DFT results

With HSE12, we obtain for PdPt₂Co (R3̄m, #166) a density of states within about 0.2 eV of the Fermi level of 0.346 states/eV per atom, a spin polarisation near the Fermi level of -26.03 % and a largest spin moment on one atom of 2.397 μB. With r2SCAN-L, we obtain for Pd₂PtHf (Cmcm, #63) (remark: doubtful: it includes the strain energy of another functional's geometry) a formation energy of -0.91 eV/atom. With LDA, we obtain for a neutral titanium vacancy defect in Nb₃Ti₂CN₄ (P6̄m2, #187) (supercell of 40 atoms) a density of states within about 0.4 eV of the Fermi level of 0.368 states/eV per atom. Calculations on Al substituting for Si (3-fold site) in Hf3Ni2Si4 (C2/m) (1 in 12) with vdW-DF3-opt2 (remark: doubtful: it includes the strain energy of another functional's geometry) yield a substitution energy of 0.55 eV. With HSE12s, we obtain for the (112̄0) surface plane of AlNb₄C₂As (P6̄m2, #187) (4.8 Å thin film) (remark: doubtful: it includes the strain energy of another functional's geometry) a surface energy of 2.53 J/m2. With EAM (force field), we obtain for the (110) surface plane of Au₃Pd₄ (Immm, #71) (11.4 Å thin film) a surface energy of 1.24 J/m2. With GGA-PBEsol, we obtain for ZnCuP₂O₇ (C2/c, #15) a volume of 10.9 Å³/atom. With GGA-PBEsol, we obtain for the (010) surface plane of Ti₃Se₄ (C2/m, #12) (8.7 Å thin film) a density of states within about 0.2 eV of the Fermi level of 0.867 states/eV per atom. Calculations on tungsten at the molybdenum position in Al₆Cu₂Mo (P3̄m1, #164) (1 in every 4 substituted) with GGA-PBEsol yield a substitution energy of 0.65 eV. Calculations on silicon at the lithium position (site 3 of 3) in TaLi₇O₆ (R3, #146) (doped with 3.57% silicon) with MVS (remark: doubtful: differences from other cells or methods may come from unequal k-meshes, smearings or other settings) yield a largest spin moment on one atom of 0.637 μB. Calculations on a (001) slab of Cu₄MgP₂ (ca. 9 Å thick, in the ordered crystal's own setting) with GGA-PBEsol yield a lattice constant a of 10.02 Å, a lattice constant b of 10.02 Å, a mean distance to the nearest neighbour of 2.308 Å and a height between the outermost atoms of 7.826 Å. Calculations on Mn₂CaBaO₅ (P4/mmm, #123) with r²SCAN (remark: not the ground state) yield a lattice constant a of 3.873 Å and a lattice constant c of 7.527 Å. Calculations on phosphorus at the sulfur position in KN₂O₂SF₅ (P2₁/m, #11) (1 in every 4 substituted) with r2SCAN+D3(BJ) yield a theoretical widest gap near the Fermi level of 3.237 eV and a theoretical gap between filled and empty levels of 0.885 eV. Calculations on ordered GaAlTe₁.₅Se₁.₅ (P1, #1) with HSE yield a mean distance from Se to its 2 nearest neighbours of 2.459 Å. With r²SCAN, we obtain for Sc₃Y₃C₂ (C2, #5) a mean distance from Y to its 2 nearest neighbours of 2.493 Å and a mean distance from Sc to its 2 nearest neighbours of 2.279 Å. With GGA-PBEsol, we obtain for the (100) surface plane of Ag₃Au₄Pd (I4/mmm, #139) (4.0 Å thin film) (remark: doubtful) a work function of 5.01 eV.